DFT results

With r2SCAN+rVV10, we obtain for a surface Zn atom (bonded to 3 O, and to I of the adsorbate; 0.1 Å below the adsorbate-free surface's top heavy atom; one of 2 alike) beside reacted SiH2I2 (split into H2ISi (on O and Zn) and I (on Zn)) on bare w-ZnO(10-10) (coverage 0.75 per nm²) (remark: other products may be lower) a shortest Zn–O bond length of 1.91 angstrom, a maximum bond distance r_max(Zn–O) of 1.98 angstrom and a Zn–I bond length to the adsorbate of 2.71 angstrom.